crystal; symmetry; method; remark; cell volume per atom [Å³ per atom]
intermetallic HfZr2Ni3Al3; Amm2; PBE; -; 16.0
ordered Cd0.25Zn0.75O; Pm; SevenNet-l3i5 (machine-learned potential); -; 13.5
TiCrFe2S4 (titanium chromium iron sulfide); P2/m; SevenNet-l3i5 (machine-learned potential); doubtful: it relaxed to a cell whose proportions differ from the given one's by over 8%; 13.1
WReS2Te2; Pm; PBE+D3(BJ); -; 20.7